First-principles data

Er2 Ni2 Sc1 (space group R-3) | r²SCAN | atomic volume 20.2 A^3/atom
Nd1 O6 Pa2 (space group P-3m1) | r²SCAN | atomic volume 13.8 A^3/atom
Al3SbP2 (space group Cmc21) | r²SCAN+rVV10 | atomic volume 22.9 A^3/atom
Al3 Au2 Ni1 Pd3 (space group I4mm) | r²SCAN | atomic volume 14.5 A^3/atom
Nb2 O7 Sn2 (space group P1) | r²SCAN+rVV10 | atomic volume 14.2 A^3/atom
Al2 Ba1 Hf1 O6 (space group C2/c) | r²SCAN | atomic volume 13.4 A^3/atom
Sr8AuSn7O24 (space group P-1) | r²SCANh | atomic volume 13.2 A^3/atom
GaI (space group Cmcm) | HSE06+D3 | atomic volume 29.4 A^3/atom